compound & space group & case & functional & remark & result \\
\hline
NaHgPbSb & F$\bar{4}$3m, No. 216 & lead-site bismuth, doped with 25% bismuth & r2SCAN & - & unit-cell edge length a 7.687 angstrom; average bond length at the dopant site (8 nearest neighbors) 3.314 angstrom; volume change per atom -0.339 % \\
rock-salt TiC & Fm$\bar{3}$m, No. 225 & titanium-site rhenium, doped with 6.25% rhenium & r2SCAN+SOC & - & mean density of states in a window of roughly ±0.4 eV centred on E$_F$ 0.251 states/eV per atom \\
A15 Cr$_3$Ge & - & germanium-site gallium, doped with 12.5% gallium & HSE06 & - & mean density of states in a window of roughly ±0.4 eV centred on E$_F$ 0.528 states/eV per atom \\
As4Se3 & R-3m & Sn substituting for As (3-fold site), 1 in 16 & HSE06+D3(BJ) & - & theoretical energy separation between the highest filled and lowest empty states 0.000 eV \\
Co4ZnAl5 & P4/mmm & (110) surface, 4.0 Å film & PBEsol & - & surface energy γ 2.1 J/m^2 \\
CdI2-type TiTe$_2$ & - & titanium-site tantalum, 1 out of 9 & vdW-DF3-opt1 & - & mean density of states in a window of roughly ±0.4 eV centred on E$_F$ 0.548 states/eV per atom \\
(1 1 0)-oriented ordered Sr$_{2.5}$Ca$_{0.5}$Zn$_2$ surface & P4/mmm, No. 123 & slab thickness = 10.9 Å & PBEsol & - & work function 2.7 eV \\
Ca$_2$LaCu$_4$Ga$_2$ & C2/m, No. 12 & - & r2SCAN+rVV10 & - & mean density of states in a window of roughly ±0.4 eV centred on E$_F$ 0.543 states/eV per atom \\
AgInSe$_2$ & R$\bar{3}$m, No. 166 & silver-site scandium, doped with 14.3% scandium & HSE06 & - & mean density of states in a window of roughly ±0.4 eV centred on E$_F$ 0.129 states/eV per atom \\
Fe$_3$Ga$_2$ & - & (10$\bar{1}$1)-cut slab, around 8 Å in thickness & PBEsol & - & magnetic moment per atom 1.1 μ_B/atom \\
CuSbSe & Pmn21 & - & HSE06 & - & theoretical bandgap energy 0.0 eV \\
ordered Sn$_{0.25}$Si$_{0.25}$Ge$_{0.5}$ & Amm2, No. 38 & neutral germanium-on-tin antisite defect (next to 4 Ge), 32-atom host supercell, chemical potentials taken from the elemental phases & HSE06 & doubtful: it includes the strain energy of another functional's geometry & formation enthalpy 0.0 eV \\